Calculated properties

At the r2SCAN+U level, monoclinic calcium niobium tungsten oxide (Ca2NbWO6) in P21/c (temp. 300 K) shows a 50% thermal conductivity accumulation frequency at 100 nm grain size of 81 cm-1 and a 90% thermal conductivity accumulation frequency at 100 nm grain size of 242 cm-1.
According to r2SCAN+rVV10, 2H-CrSe2 (temp. 600 K) has a lattice thermal conductivity κ_L in the a direction of 20 W m⁻¹ K⁻¹, a lattice thermal conductivity along the b axis of 20 W m⁻¹ K⁻¹ and a lattice thermal conductivity κ_l in the c direction of 1.5 W m⁻¹ K⁻¹.
According to r2SCAN, hexagonal Ba3V2O3S4 in P63 has a Ba c-axis RMS displacement at 298 K of 0.119 Å, an rms thermal displacement of Ba atoms normal to the c axis at 298 K of 0.110 Å, a V c-axis RMS displacement at 298 K of 0.088 Å, an rms thermal displacement of V atoms normal to the c axis at 298 K of 0.095 Å, an O c-axis RMS displacement at 298 K of 0.128 Å and an rms thermal displacement of O atoms normal to the c axis at 298 K of 0.116 Å.
At the r2SCAN+U level, monoclinic potassium iron fluoride (K2FeF5) in C2/m shows a mean onsite force constant of the potassium atoms of 42 N/m, a mean onsite force constant of the iron atoms of 353 N/m and a mean onsite force constant of the fluorine atoms of 102 N/m.
At the r2SCAN+rVV10 level, monoclinic bismuth scandium sulfide (BiScS3) in P21/m shows a phonon free energy F_ph(50 K) of 34 meV per atom, a phonon free energy F_ph(100 K) of 30 meV per atom, a phonon free energy F_ph(200 K) of 12 meV per atom, a phonon free energy F_ph(298 K) of -17 meV per atom, a phonon free energy F_ph(600 K) of -148 meV per atom and a phonon free energy F_ph(1000 K) of -380 meV per atom.
According to r2SCAN, Pd2Si in Pnma has a relative increase in electrical resistivity with temperature at room temperature of 0.36 % per K, a 77 K resistivity of 3.3 μΩ-cm, a 300 K resistivity of a 8 nm line along the most conductive of the three axes of 41 μΩ-cm, a current-weighted MFP at room temperature of 15 nm, a Drude scattering time τ at room temperature of 15 fs and an electronic thermal conductivity from the Wiedemann–Franz law at room temperature of 41 W m⁻¹ K⁻¹.
At the r2SCAN+U level, NiCo2F6 in P42/mnm (at 300 K) shows a lattice thermal conductivity of 11 W m⁻¹ K⁻¹, an isotopically pure lattice thermal conductivity of 11 W m⁻¹ K⁻¹, a phonon thermal conductivity κ_ph in grains of size 100 nm of 8.0 W m⁻¹ K⁻¹, a lattice thermal diffusivity (D_lat) of 3.5 mm²/s, an isochoric heat capacity Cv of 3.06 MJ/(m³ K) and a heat-capacity-weighted anharmonic linewidth (% of frequency) of 2.0.
At the r2SCAN level, orthorhombic yttrium ruthenium germanide (Y3Ru2Ge3) in Cmcm shows a dimensionless electron–phonon coupling (EPC) strength λ of 0.37, a Σλ_ν/λ for the three lowest phonon branches (ν = 1–3) of 12 %, a SC transition temperature (Tc) of 0.13 K, an anisotropic superconducting transition temperature of 0.28 K, a superconducting transition temperature from the McMillan formula of 0.15 K and an Allen-Dynes superconducting critical temperature of 0.15 K.
At the r2SCAN+U level, olivine MgFeSiO4 (temp. 300 K) shows a median mean free path of heat-carrying phonons of 21 nm, a median group velocity of heat-carrying phonons of 4.0 km s⁻¹ and a median lifetime of heat-carrying phonons of 5.4 ps.
At the r2SCAN level, GdZnAsO in P4/nmm (at 300 K) shows a lattice thermal conductivity κ_L in the a direction of 7.7 W m⁻¹ K⁻¹, a lattice thermal conductivity along the b axis of 7.7 W m⁻¹ K⁻¹ and a lattice thermal conductivity κ_l in the c direction of 2.8 W m⁻¹ K⁻¹.
At the r2SCAN level, hexagonal dysprosium copper germanide (DyCuGe) in P63mc shows a phonon cutoff energy of 30 meV.
According to HSE06+SOC, AuAlTe in C2/m has a Seebeck coefficient α at room temperature without doping of -9 uV/K, a Seebeck coefficient α at 600 K without doping of -15 uV/K and a Seebeck coefficient α at 900 K without doping of -16 uV/K.
At the r2SCAN+SOC level, hexagonal ordered W0.75Mo0.25Se2 in P-6m2 (remark: The undoped crystal's own electrons and holes change the coefficient by 10 μV/K or more up to 10¹⁸ per cm³ at 900 K, and the second set's often at heavier doping and lower temperature too. Those values hang on the gap, and on giving electrons and holes the same relaxation time. r2SCAN usually makes a gap too narrow. HSE06 gives these bands a gap of 1.31 eV) shows a Seebeck coefficient along a at zero doping and T = 600 K of -68 uV/K and a Seebeck coefficient along a at zero doping and T = 900 K of 5 uV/K.
According to PBEsol+SOC, orthorhombic barium bismuth antimonide (Ba2BiSb2) in Immm has a ħω_p,a of 2.4 eV, an ω_p (E ∥ b) of 5.1 eV and a plasma frequency ω_p along c of 1.1 eV.
At the r2SCAN level, YAgOSe in P4/nmm shows a static relative permittivity of 26.4.
According to r2SCAN+U, monoclinic CoFeGe2O6 in C2/c (temp. 600 K) has a 50% thermal conductivity accumulation frequency at 100 nm grain size of 79 cm-1 and a 90% thermal conductivity accumulation frequency at 100 nm grain size of 226 cm-1.